Simulation summary

compound; symmetry; system; method; result
TiNb₃WOsB₄; No. 6; (101) facet; r2SCAN; surface energy 3.36 J/m2
Cu₉Ta₈O₂₄; No. 12; (110) facet; r2SCAN; surface energy 0.73 J/m2
ErRh3Be2; Imma; (112) surface; PBEsol; surface energy 2.17 J/m2
Nb7As2S14; P21; -; r2SCAN; net moment 0.00 μB/atom
AlTa₃N₄; No. 194; -; PBEsol; "shear modulus 229 GPa; Young's modulus 560 GPa"
Mg₃Sc(AsO₄)(SO₄)₃; No. 115; -; r2SCAN; net moment 0.00 μB/atom
RuIrSbTeS₂; No. 4; neutral V_Te; r2SCAN+rVV10; change of the net moment by a vacancy 0.00 μB
Li5Ag4CuSc6In4O20; C2/m; -; r2SCAN; electronic permittivity by r2SCAN 4.58
Ir₃Sn₇; No. 229; (211) facet; LDA; work function 4.46 eV
HfZrF₈; No. 5; -; r2SCAN; "density 5.76 g/cm³; energy above competing phases 6 meV/atom; cohesive energy 5.96 eV/atom"
delafossite CuAlO₂; No. 166; -; an optimally tuned hybrid with spin-orbit coupling; calculated band gap 4.03 eV
LiCuO₂; No. 62; -; HSE06; calculated least direct gap 2.87 eV